| compound | symmetry | functional | result |
|---|---|---|---|
| SrCaCdAsP | Cmc21, #36 | HISS+SOC | volume 25.7 Å³ per atom |
| MoVIr2 | P4/mmm, #123 | HSE06 | theoretical bandgap 0.00 eV |
| HgMg5S3Se3 | P3m1 | BEEF-vdW | hole effective mass (harmonic mean over directions) 0.534 m₀ |
| NbSiP | P4/nmm, #129 | vdW-DF-C09 | min. optical phonon freq. at Γ (imag. as negative) 111.2 1/cm |